Calculated properties

monoclinic Li2AlGaI8 in C2 by DFT-LDA (remark: doubtful: it includes the strain energy of another functional's geometry) => energy relative to the composition-weighted average of LiGaI4 and LiAlI4 in their I-4 forms 0.097 meV atom⁻¹